First-principles data

When ScPdCuZn (F-43m) is calculated with mBEEF, the theoretical band gap is 0.00 eV.
When Au$_{2}$GeSb (#166) is calculated with PET-OMAD-S (machine-learned potential) (remark: doubtful: it relaxed to a cell whose proportions differ from the given one's by over 8%; without LO-TO splitting), the ω$_{max}$(Γ) is 148 cm-1.
We ran BEEF-vdW on Ti$_{2}$NbMoN$_{2}$ (#99) and found that its cell volume per atom is 12.5 Å3/atom.
When Sn2PbSi5 (P-42m) is calculated with DFT-HSE06, the enthalpy of formation is 0.23 eV/atom.
When Cu2ZnPbS4 (I-42m) is calculated with PET-OMAD-S (machine-learned potential), the enthalpy of formation is -0.38 eV/atom.
We ran SevenNet-0+D3(BJ) (machine-learned potential) on ThCdNAs (#166) (-1.5% uniaxial deformation along [11-20]) and found that its elastic strain energy is 1.156 meV/atom and its uniaxial normal stress (compression negative) is -1.216 GPa.
When GaBP$_{2}$ (#115) (+1.2% equibiaxial strain in (110)) is calculated with DFT-PBEsol, the unit cell dimension a is 3.477 angstrom, the c lattice constant is 5.193 angstrom, the volumetric mass density is 3.769 g/cm3, the average nearest-neighbor distance ⟨d$_{NN}$⟩ is 2.113 angstrom, the shortest bond length from P to its first coordination sphere is 2.050 angstrom and the first-shell P bond distance (max.) is 2.303 angstrom.
When ScOCl (#59) is calculated with r2SCAN+D3(BJ), the lowest zone-centre optic mode frequency (negative when imaginary) is 82.25 cm-1.